{"formula": "Ca2AuGa", "sg": "No. 123", "xc": "PET-OMat-S (machine-learned potential)", "C44 [GPa]": 30.86, "Poisson's ratio (Voigt–Reuss–Hill average)": 0.264, "polycrystalline P-wave velocity [km/s]": 3.658, "transverse elastic wave velocity in the polycrystal [km/s]": 2.073, "Debye temperature (elastic) [K]": 236.4}
{"formula": "Cs3AuO", "sg": "No. 194", "xc": "HSE06 hybrid DFT", "C44 [GPa]": 0.44, "Poisson's ratio (Voigt–Reuss–Hill average)": 0.340}